Computed values

[DFT (r2SCAN)] non-crystalline In-Ga oxide of metal composition In:Ga = 1:2, O atom (bonded to 1 In and 2 Ga; 1.59 Å from the defect) at interstitial H (charge +1; as a hydroxyl; nearest metals Ga at 2.5 Å, Ga at 2.6 Å, In at 2.7 Å, Ga at 2.7 Å and In at 2.9 Å) (remark: not checked against measurements; a learned potential made the glass; includes a lasting rearrangement of the glass; without the cell's charged background, about 0.2 eV higher per unit of positive charge; with the core hole its sign may differ): initial-state O 1s core-level binding energy shift relative to the O average in the defect-free film = 0.94 eV, ΔE_B(O 1s, initial state) with respect to the same site in the defect-free cell = 0.82 eV
[LAK on r²SCAN geometries] non-crystalline In-Ga oxide of metal composition In:Ga = 1:1, O atom (neighbours Ga at 1.86 Å (which has 4 O), In at 2.15 Å (5 O), In at 2.18 Å (4 O); 3.04 Å from the defect) at an O vacancy (charge +1; the missing O was bonded to 2 In and 1 Ga; nearest metals Ga at 1.7 Å, In at 1.9 Å, In at 2.7 Å, Ga at 3.1 Å and Ga at 3.2 Å) (remark: a learned potential made the glass; this form is never the stable one in HSE06): s contribution to the local spin moment in the PAW sphere = 0.008 electrons, p-electron spin moment of the atom within its PAW sphere = 0.086 electrons
[rev-vdW-DF2//r²SCAN+rVV10] bare tungsten(110), reaction Mo(cht)(CO)3 → C10H7MoO3* + H* (by C-H scission; Mo(cht)(CO)3 = tricarbonyl(cycloheptatriene)molybdenum) at a full inhibitor layer of acetic acid (bound by AcOH → C2H3O2* + ½ H2; 7.4 per nm²), less one molecule per cell,, in-plane cell area 1.48 nm² (remark: not checked against measurements; a lower path may exist): transition-state energy relative to the separated reactants = 2.90 eV, energy barrier with respect to the adsorbed state = 3.35 eV, TS energy on the inhibited surface relative to that on the uninhibited surface, each at its best site = 8.15 eV
[hybrid DFT (HSE06)] nitrogen vacancy near the interface of silicon (111) with Si3N4, 3-coordinated site (all Si) in amorphous Si3N4, 1.2 Å away from interface 2 (remark: one site in one model): total spin magnetic moment (q = +1) = 0.00 μB, shortest Si-Si distance across the vacancy in charge state +1 = 2.72 angstrom
[RPBE + transition-state theory with r²SCAN vibrations] Ta vacancy on the Si-terminated (211) surface of CuAl2-type Ta2Si, unreconstructed surface (remark: the same calculation in r2SCAN missed its lab check on pure metals' adatoms; another, rearranged cut of this plane is lower; this ideal face wouldn't be stable in equilibrium): log10 of the [-111]-direction defect diffusion coefficient in cm²/s at 300 °C = -15.9
[rev-vdW-DF2] cyclo-CH2CHCHCHCHCH_ads at the Ru(10-15) surface: Bader charge on the adsorbate (net) = -0.26 e, ΔWF on adsorption, 1.35 nm² per adsorbate = -0.51 eV, harmonic ν_max of the adsorbate = 3084 cm^-1
[r²SCAN + T-matrix and Boltzmann transport] Si, C in an interstitial position, zero net charge (remark: this method missed its lab check; rough, as its electronic state depends on the k-points; rough, as an atom is too loosely held to be harmonic): lattice thermal conductivity at room temperature for a defect concentration of 1 × 10¹⁷ cm⁻³ = 164 W/m-K, κ_ph (T = 300 K, n_def = 1 × 10¹⁸ cm⁻³) = 158 W/m-K, 300 K lattice thermal conductivity at a defect density of 1E19 cm-3 = 129 W/m-K, κ_L at room temperature with 1 × 10²⁰ defects/cm³ = 68.0 W/m-K
[ωB97M-V/C-PCM//B3LYP-D4] Si–Si cleavage step in silicon wet etching by aqueous OH⁻ with N(CH3)4⁺ (cluster model Si(SiH3)F2-SiH3), 3 extra explicit H2O, [preassociated etchant] = 1 M, associative mechanism (remark: this method missed its lab check): overall free-energy barrier ΔG‡ (25 °C, largest climb from the reactants or any earlier minimum) = 36.4 kJ mol⁻¹, log10(k_Eyring/s⁻¹) per bond at 25 °C with 1 mol/L pre-associated etchant = 6.4
[r²SCAN+rVV10//rev-vdW-DF2] Ta(HBr)NBr4(ads) → TaNBr4(ads) + HBr(ads) on ε-TaN(10-11) (N termination) (remark: the same calculation in rev-vdW-DF2 missed its lab check; the barrier may be too low, as DFT didn't follow the whole path): forward barrier E_a,fwd, referenced to the adsorbed reactant = 0.11 eV
[r²SCAN+rVV10] α-cristobalite SiO2(101) with 4.9 single silanols per nm², etch step (*O)3SiF + HF(g) + iPrOH(g) → (*O)2SiF2 + *OH + CH3(CH(CH3)(OH))(g) (HF breaking the Si-O back bond, with iPrOH as the proton's relay), 1.63 nm² cell (remark: not checked against measurements; a better way to the gas may need less): desorption energy of the gas-phase product = 0.77 eV
[HSE06-D3(BJ)//r²SCAN+rVV10] β-Si3N4(0001) with 6.0 OH and 6.0 NH per nm², bis(cyclopentadienyl)ruthenium adsorbed, 1.50 nm² cell (remark: not checked against measurements; the slab has a lower form): E_ads of the molecule (negative = bound) = -0.71 eV
[r²SCAN+rVV10] Rh_5/GaN(10-10) (clean surface), lowest-energy structure found, unreacted with the surface (remark: this method missed its lab check; a larger cell may hold a lower, longer shape): E_b/n relative to isolated adatoms (positive = attractive) = 1.07 eV, dissociation energy for loss of one atom as an isolated adatom = 1.84 eV, formation energy per atom relative to the bulk metal = 1.57 eV, mean adsorption energy per atom relative to free atoms (positive = exothermic) = 4.21 eV, fragmentation energy, N → 3 + 2 atoms, both fragments adsorbed = 1.62 eV
[scalar-relativistic CCSD(T)] an isolated pair of neutral Be and B atoms, lowest electronic state found, relative to the separate atoms (remark: not checked against measurements): potential energy of interaction with the atoms 0.25 Å apart = 385.5 eV, potential energy of interaction with the atoms 0.3 Å apart = 262.6 eV, potential energy of interaction with the atoms 0.35 Å apart = 184.4 eV, potential energy of interaction with the atoms 0.4 Å apart = 133.3 eV, potential energy of interaction with the atoms 0.45 Å apart = 99.10 eV, potential energy of interaction with the atoms 0.5 Å apart = 75.79 eV
[rev-vdW-DF2] tetragonal Rh3P2 (rhodium phosphide) [P-4m2] (remark: has imaginary modes): maximum phonon frequency without non-analytical term correction (NAC) = 406 cm^-1, zero-point vibrational energy (ZPVE) = 0.038 eV atom⁻¹, S_vib at 298 K per mole of formula units = 151.0 J/(mol K)
[DFT-LDA] tetragonal (P42/nmc) phase of Hf0.5Zr0.5O2 doped with Mg on 3.12% of cation sites, with 1.56% of the O sites vacant for charge compensation, lattice-matched to the polar phase's (001) plane under +1% biaxial strain, own minimum-energy orientation, cation disorder from a single Zr16Hf15MgO63 SQS (remark: the same calculation in r2SCAN+rVV10 missed its lab check; the tetragonal cell is distorted, and is tetragonal only on average): orientationally averaged static dielectric constant, clamped cell = 38.6, out-of-plane static permittivity at fixed strain, fourfold axis in plane = 47.7, minimum principal static dielectric constant (clamped, constant strain) = 20.6, second-largest principal static permittivity at constant strain = 42.2, highest principal static k value at fixed strain = 52.9
[HSE06 on r²SCAN+rVV10 geometries] antipolar orthorhombic Pbca ZrO2 with a cobalt cation fraction of 6.25% and a compensating oxygen-vacancy concentration of 3.12% of O sites, fully relaxed Zr30Co2O62 supercell, one special quasi-random structure (remark: not checked against measurements): HOMO offset relative to the polar orthorhombic Pca2_1 phase, with levels aligned at the anions = -0.12 eV, conduction band minimum relative to that of the polar Pca21 phase (aligned at the anions) = -0.07 eV
[PBEsol ΔSCF on HSE06 geometries] SiO2 on the polar faces of 4H-SiC, Si atom (bonded to 4 O at 1.57 to 1.76 Å; 2.6 Å from the defect's centre; 5.4 Å into the amorphous SiO2 from the interface at the C face (000-1) of 4H-SiC) at an O vacancy (charge +2; 3.8 Å into the amorphous SiO2 from the interface at the C face (000-1) of 4H-SiC) in a stack (remark: atoms' shifts narrowly missed their lab check; one small model of the interface; atoms move off their sites; the frozen core made Si's shifts 12% too large in test molecules): ΔBE (Si 2p, same atom, with defect minus without) = 1.82 eV, Si 2p chemical shift due to initial-state effects, relative to the same atom in the defect-free system = 1.76 eV, final-state contribution to the Si 2p core-level shift relative to the same atom without the defect = 0.06 eV
[r²SCAN+rVV10] pseudomorphic Pb film on monolayer MoS2 (remark: this method missed its lab check on wetting): energy per atom to add ML 1, referenced to strain-free bulk metal (negative if wetting) = 0.51 eV, ΔE per atom for adding monolayer 2 from unstrained bulk metal = 0.09 eV, ΔE per atom for adding monolayer 3 from unstrained bulk metal = 0.20 eV, areal energy cost of depositing the first monolayer from the bulk metal (negative if favorable) = 0.94 J/m^2, binding energy per atom of the first monolayer relative to free atoms (positive = bound) = 2.59 eV
[HSE06 ΔSCF on r²SCAN+rVV10 geometries] bare amorphous InGaZnO4, surface Ga atom (bonded to 4 O; 2.5 Å below the surface's top heavy atom) (remark: its lab check passed, but had no case like this; one small patch, and a learned potential made the glass; its calibration, in a metal, may not carry over): Ga 2p3/2 core-electron binding energy (CEBE) relative to vacuum after calibration to a single measured line = 1122.81 eV
[DFT (r2SCAN)] antipolar orthorhombic (Pbca) ZrO2 with Sr on 6.25% of the cation sites and compensating vacancies on 3.12% of the O sites, with the dopants filling adjacent cation planes in turn, normal to the polar phase's b axis, supercell of Zr30Sr2O62, σ_ij = 0 for all components (remark: not checked against measurements): short lattice constant of the pseudocubic cell = 5.061 angstrom, intermediate pseudocubic lattice parameter = 5.155 angstrom, largest of the three pseudocubic cell lengths = 5.302 angstrom
[PBE0-D3(BJ)//ωB97X-D3(BJ)] Si(GeH3)Cl2 + Cl⁺ + 2e⁻ channel in the electron ionization of gas-phase Si(GeH3)Cl3 (remark: not checked against measurements): thermodynamic threshold (T = 0 K) = 17.46 eV
[DFT (r2SCAN)] amorphous indium gallium zinc oxide (In:Ga:Zn = 4:1:1 in atomic ratio) with interstitial hydrogen, in charge state +1, bonded as H–O(In)2 with O–In distances 2.06, 2.15 Å, next O 1.69 Å from H (remark: a learned potential made the glass; this method's wavenumbers just missed their lab check): O-H stretching vibration wavenumber without anharmonic correction = 3149 cm^-1, bond length d(O-H) = 0.993 angstrom, Q_B(H) = 0.62 e
[DFT (r2SCAN)] orthorhombic TiSi2 (titanium silicide) [Fddd], C54 crystal, b axis shortest and c longest, [01-1](011) shear loading, all stresses but the applied shear relaxed (remark: past the first instability in r2SCAN): ΔV/V_0 at shear strain γ = 21% = 5.3 %, ΔV/V_0 at shear strain γ = 24.5% = 6.7 %, ΔV/V_0 at shear strain γ = 28% = 8.1 %, ΔV/V_0 at shear strain γ = 31.5% = 9.6 %
[ωB97M(2)//PBE0-D3(BJ)] gas-phase reaction BHF2 → BF + HF (remark: not checked against measurements): Δ_rH(298 K) = 358.6 kJ mol⁻¹
[B2GP-PLYP-D3(BJ)//ωB97X-D3(BJ)] vapor-phase elimination of atomic H from CH3CF2CH3 to give CH3CF2CH2, parent molecule: 2,2-difluoropropane (remark: not checked against measurements): bond dissociation energy at 0 K = 4.35 eV
[DFT (r2SCAN)] non-crystalline In-Zn oxide of metal composition In:Zn = 2:1, O atom (bonded to 2 In and 2 Zn; 3.73 Å from the defect) at interstitial H (charge +1; as a hydroxyl; nearest metals Zn at 2.3 Å, In at 2.6 Å, In at 2.6 Å, Zn at 2.6 Å and In at 2.9 Å) (remark: such values missed their lab check; a learned potential made the glass): ¹⁷O quadrupole coupling constant (C_Q) = -3.05 MHz, η_Q = 0.79
[r²SCAN-D4//ωB97X-D3(BJ)] reaction SFBr(g) + e⁻ → SBr⁺(g) + F⁻(g) + e⁻ (remark: not checked against measurements): thermodynamic threshold (T = 0 K) = 9.36 eV
[LAK] O vacancy in an O-enriched stack of amorphous SiO2 between Mo(110) electrodes, 1.8 extra O per nm², in amorphous SiO2, 5.6 Å from the outermost electrode layer at interface 1, site with 2 Si nearest neighbours, areal density 8.9×10¹³ cm⁻² (remark: one site in one model; includes a wider rearrangement of the stack; not checked against measurements): defect formation energy, E_F set by the metal electrode, μ from the total energy of the O2 molecule = 5.60 eV, reaction energy for O scavenging from this site by the electrode, interstitial incorporation in its interior (negative = exothermic) = 4.58 eV, energy to move O from this site to the nearer interface (negative if favorable) = 1.54 eV
[r²SCAN with a full core hole] amorphous multicomponent oxide with In, Ga and Zn cations in a mole ratio of 10:1:1, O atom (neighbours In at 2.08 Å (which has 5 O), In at 2.11 Å (6 O), In at 2.16 Å (6 O)), pristine structure from quench run 2, 1 eV line broadening, absolute energy scale set by the measured peak of ZnO (remark: not checked against measurements; a learned potential made the glass): oxygen K-edge photoabsorption cross section at peak 1 of 2 = 0.94 Mb, maximum cross-section σ_max of O K-edge absorption peak 2 of 2 = 0.89 Mb
[DFT (PBEsol)] otherwise H-passivated (11-20) surface of 4H-SiC, band of the C-Si stretch of SiH3 bonded to C (mixed with the motion of the slab's own bonds; one mode per cell) at the reacting site after the step SiH4(g) → SiH3* + H* (at two bonded surface atoms (bare Si and bare C)), 1.1 nm² per periodic cell (remark: not checked against measurements; the product may have lower forms): infrared band strength per cell for out-of-plane polarisation = 5.0 km/mol
[r²SCAN+rVV10//rev-vdW-DF2] reaction MoO(OH)* → MoO* + OH* on Mo/Si-terminated tetragonal MoSi2(110) (remark: this method puts whole depositions too far uphill): reaction energy with each species adsorbed separately = 1.23 eV
[ωB97M-V//ωB97X-D3(BJ)] vapor-phase elimination of atomic Cl from Ge(GeH3)Cl3 to give Ge(GeH3)Cl2 (remark: not checked against measurements): bond dissociation energy at 0 K = 3.84 eV